crystal	space group	method	remark	alloy formation enthalpy from the Cm parent compounds InGa₃As₂Sb₂ and InGa₃P₂Sb₂ [meV atom⁻¹]
monoclinic ordered In₀.₂₅Ga₀.₇₅As₀.₂₅P₀.₂₅Sb₀.₅	Cm	GGA-PBE	doubtful: it includes the strain energy of another functional's geometry	9.054